First-principles data

Task: estimate the PET-MAD (a learned potential, unrelaxed) result for the P-for-Si substitution in layer 2 of a-Ti<sub>0.33</sub>(Si,Ge)0.67/Si<sub>0.5</sub>Ge<sub>0.5</sub> interface sample 4 (site 1, NN: 1 Ge + 3 Si).
Answer: segregation energy E<sub>seg</sub> from the bulk 0.000104 eV

Task: estimate the HSE06 with spin–orbit coupling result for B for Si in plane 1 (site 3, with 3 Co and 2 Si as neighbours) at a contact of amorphous Co0.50Si0.50 on Si, sample 4.
Answer: segregation energy E<sub>seg</sub> from the bulk -0.0356 eV and electron SBH shift 0.288 eV

Q: What does PET-MAD (a learned potential) give for oxygen on a monolayer of Re on Pt on Pd(111)?
A: The adsorption energy E<sub>ads</sub> of O at 1/4 monolayer is -4.48 eV, the adsorption energy E<sub>ads</sub> of the O added between 1/4 and 1/2 ML is -4.24 eV, the oxygen adsorption energy for the coverage step from 1/2 to 1 ML is -3.79 eV and the frequency of the oxygen vibration normal to the surface at 1/4 ML coverage is 499 cm^-1.

Task: estimate the PET-MAD (a learned potential) result for a Σ5(210) grain boundary in Ir with P at interstitial site 1 and S at interstitial site 2.
Answer: mean segregation energy ΔE<sub>seg</sub> per point defect -1.59 eV and excess free volume 2.11 Å

Task: estimate the kinetic Monte Carlo on BEEF-vdW (VASP) result for O<sub>ads</sub> on Zr(0001) (O<sub>2</sub> dose 1 L, dosing temperature 600 K).
Answer: O* coverage 0.15 ML

Q: What does HSE06 give for Si migration via O-Si⁴⁺-O at the Si(110)/SiO<sub>2</sub> interface (model D, around site 29, Si-O-Si angles 158° and 144°)?
A: The E<sub>f</sub> (relative to the atom in c-Si) is 4.59 eV, the reaction energy ΔE for the diffusion step is -1.19 eV and the E<sub>m</sub> is 0.469 eV.

Q: What does OrbMol (a learned potential, on PBE0 structures) give for the compound F<sub>3</sub>Si–OCH<sub>3</sub>?
A: The Si-O bond energy is 5.372 eV and the reaction energy with atomic fluorine is -1.438 eV.

Q: What does PET-MAD (a learned potential) give for Mo Σ3(112) GB + O_i (interstitial site 1) + V_Mo (tight site) in a 2× cell?
A: The mean segregation energy ΔE<sub>seg</sub> per point defect is -0.897 eV, the boundary energy γ is 1.15 J/m² and the excess free volume is 0.743 Å.

Task: estimate the the mean of r2SCAN and BEEF-vdW result for O<sub>ads</sub> on Au/Ag(111) capped with one monolayer of Mo.
Answer: adsorption energy E<sub>ads</sub> of O at 1/4 monolayer -4.65 eV, adsorption-induced work-function shift ΔΦ at θ = 1/4 ML -0.39 eV and surface–subsurface layer swap energy with adsorbed O 1.7 eV/atom

Q: What does r2SCAN (VASP, relaxed) give for the S-doped a-Ti<sub>0.50</sub>(Si,Ge)0.50/Si<sub>0.5</sub>Ge<sub>0.5</sub> contact (wide-cell sample 1, dopant on Ge site 6 in plane 3, with 1 Ge and 3 Si neighbors)?
A: The segregation energy E<sub>seg</sub> from the bulk is -1.23 eV, the electron SBH shift is -0.311 eV and the volume expansion caused by the dopant is 2.92 Å3.

Q: What does r2SCAN (VASP, relaxed, k points: 4) give for As for Si in plane 4 (site 4, with 4 Si as neighbours) at a contact of amorphous Ti0.50Si0.50 on Si, sample 14?
A: The segregation energy E<sub>seg</sub> from the bulk is -0.363 eV, the electron SBH shift is -0.443 eV and the volume expansion caused by the dopant is -1.65 Å3.

Task: estimate the PET-MAD (a learned potential) result for a Σ3(112) grain boundary in Cu with O in hole 1 and O in hole 2 and O for its tight atom.
Answer: mean segregation energy ΔE<sub>seg</sub> per point defect -0.969 eV, boundary energy γ -2.32 J/m² and excess free volume 1.77 Å